Computed values

tetragonal Ga2 Ge1 Te1 (I-42d)
functional: r2SCAN with spin-orbit coupling
spin-orbit split-off energy Δ_SO (r2SCAN): 0.517 eV
VBM spin splitting (r2SCAN): 0.000 meV
valence-band-edge Rashba constant calculated with r²SCAN: 0.08 eV Å
r2SCAN spin splitting at the conduction band minimum: 0.000 meV
r²SCAN conduction-band-edge Rashba constant: 0.09 eV Å